The reaction O-[C3H9Si]* + MoO2Cl2 → O-MoO2Cl* + [C3H9Si]Cl at a full inhibitor layer of hexamethyldisilazane (bound by SiMe3(NHSiMe3) + H* → SiC3H9* + SiC3H11N; 2.8 per nm²), less one molecule per cell, on amorphous SiO2 with 4.1 OH per nm² (1.45 nm² cell, gas at 10 Pa) was studied in transition-state theory on rev-vdW-DF2//r2SCAN+rVV10 (remark: not checked against measurements; one patch of a glass that a learned potential made; the slab has a lower form; with estimated vibrations), where its log10(r_net / s⁻¹) per site at 250 °C, competing reactions neglected equals -11.4, its log10(r_net / s⁻¹) per site at 400 °C, competing reactions neglected equals -9.0 and its log10(r_net / s⁻¹) per site at 550 °C, competing reactions neglected equals -7.3. The reaction N-H* + Hf(NEtMe)4 → N-Hf(NEtMe)3* + HNEtMe (Hf(NEtMe)4 = tetrakis(ethylmethylamido)hafnium) at a full inhibitor layer of acetic acid (bound by AcOH + NH2* → C2H3O2* + NH3; 4.3 per nm²) on a-Si3N4 slab terminated by NH2 (4.3 nm⁻²) and NH (4.3 nm⁻²) (1.16 nm² surface unit cell, gas-phase pressure of 10 Pa) was studied in transition-state theory on r2SCAN+rVV10 (remark: not checked against measurements; crowded by its periodic images; its edge-sharing tetrahedra may be unusually reactive; one patch of a glass that a learned potential made; the slab has a lower form; with estimated vibrations), where its log10(r_net / s⁻¹) per site at 150 °C, competing reactions neglected equals -19.0, its log10(r_net / s⁻¹) per site at 250 °C, competing reactions neglected equals -16.7 and its log10(r_net / s⁻¹) per site at 350 °C, competing reactions neglected equals -15.1.